Calculations on TiTaRh (C2/m) with r²SCAN yield a reflectance (450 nm) of 55 %, a reflectance (550 nm) of 56 %, a reflectance (633 nm) of 55 % and a reflectance (650 nm) of 56 %.